Ba1 Ge2 Y1 (Cmcm) by r²SCAN -> average volume per atom 28.2 Å³ per atom
GaTiSbO6 (Imm2) by r2SCAN+rVV10 -> average volume per atom 10.6 Å³ per atom
S5 Zn3 Zr1 (P3m1) by r2SCAN+rVV10 -> average volume per atom 20.5 Å³ per atom
Ti2(CN2)N2 (C2/m) by r2SCAN+rVV10 -> average volume per atom 12.1 Å³ per atom